DFT results

crystal & symmetry & method & result \\
\hline
NbSb$_2$ & C2/m, no. 12 & PBEsol, fully quasi-harmonic & mean linear thermal expansion at 300 K in the full quasi-harmonic approximation by PBEsol 8.1 10⁻⁶/K \\
filled skutterudite LaRu$_4$P$_{12}$ & - & PBEsol & mean linear thermal expansion at 300 K in the full quasi-harmonic approximation by PBEsol 6.4 10⁻⁶/K; share of the other modes' expansion at 300 K that stiffening modes cancel, by PBEsol 0.0 % \\
BaAu4Cd2 & I4/mmm & PBEsol & mean linear thermal expansion at 300 K in the full quasi-harmonic approximation by PBEsol 26.6 10⁻⁶/K; share of the other modes' expansion at 300 K that stiffening modes cancel, by PBEsol 0.0 %; mismatch with 21 × 10⁻⁶/K of the mean linear thermal expansion at 300 K by PBEsol 0.3 10⁻⁶/K \\
marcasite-type RuP2 & Pnnm & PBEsol, fully quasi-harmonic & mean linear thermal expansion at 300 K in the full quasi-harmonic approximation by PBEsol 5.0 10⁻⁶/K \\
Er2AlGe2 & P4/mbm & PBEsol & mean linear thermal expansion at 300 K in the full quasi-harmonic approximation by PBEsol 15.8 10⁻⁶/K; share of the other modes' expansion at 300 K that stiffening modes cancel, by PBEsol 0.0 %; mismatch with 21 × 10⁻⁶/K of the mean linear thermal expansion at 300 K by PBEsol 6.5 10⁻⁶/K \\
D022 HfAl$_3$ & - & PBEsol, fully quasi-harmonic & mean linear thermal expansion at 300 K in the full quasi-harmonic approximation by PBEsol 10.9 10⁻⁶/K \\
TaSb2 & C2/m & PBEsol, fully quasi-harmonic & mean linear thermal expansion at 300 K in the full quasi-harmonic approximation by PBEsol 7.9 10⁻⁶/K \\
AlGe$_3$Si$_6$ & I$\bar{4}$m2, no. 119 & PBEsol, fully quasi-harmonic & mean linear thermal expansion at 300 K in the full quasi-harmonic approximation by PBEsol 2.5 10⁻⁶/K \\
LaNiPH$_2$ & P6$_3$/mmc, no. 194 & PBEsol & mean linear thermal expansion at 300 K in the full quasi-harmonic approximation by PBEsol 12.0 10⁻⁶/K \\
Ni$_3$InAs & Pbcm, no. 57 & PBEsol & mean linear thermal expansion at 300 K in the full quasi-harmonic approximation by PBEsol 15.7 10⁻⁶/K; share of the other modes' expansion at 300 K that stiffening modes cancel, by PBEsol 0.0 % \\
Zr$_3$O & P6$_3$22, no. 182 & PBEsol, fully quasi-harmonic & mean linear thermal expansion at 300 K in the full quasi-harmonic approximation by PBEsol 7.4 10⁻⁶/K \\
ErZn$_2$Ga$_2$ & I4/mmm, no. 139 & PBEsol & mean linear thermal expansion at 300 K in the full quasi-harmonic approximation by PBEsol 17.3 10⁻⁶/K; share of the other modes' expansion at 300 K that stiffening modes cancel, by PBEsol 0.0 %; mismatch with 21 × 10⁻⁶/K of the mean linear thermal expansion at 300 K by PBEsol 5.2 10⁻⁶/K \\